Simulation summary

- chi-Co3W, Sb on the Co site (Sb_{Co}), 1 in 18: optPBE-vdW DOS within ~0.4 eV of EF 0.973 states/eV per atom, electron spin polarization in an energy window around EF -0.24 %, M_tot per cell 0.497 μ_B, maximum site-projected spin moment 0.098 μ_B
- monoclinic ordered Sn0.5Ge0.5C4 (Cm): PET-MAD-S 1.6 (machine-learned potential) compression modulus 266 GPa
- ε-gallium(II) selenide, B on the Se site (B_{Se}) (site 1 of 2), 1 in 16: N12-SX (remark: doubtful) M_tot per cell 1 μ_B
- cubic Ba4S3O (P-43m): r2SCAN average electron effective mass 0.42 mₑ